Q: What does r²SCANh give for Al2 As1 Ga2 In2 Sb5 [P1] (remark: doubtful: it includes the strain energy of another functional's geometry)?
A: The mixing energy relative to Ga4Al2AsSb5 and In4Al2AsSb5 in the C2 structure is 9.537 meV atom⁻¹.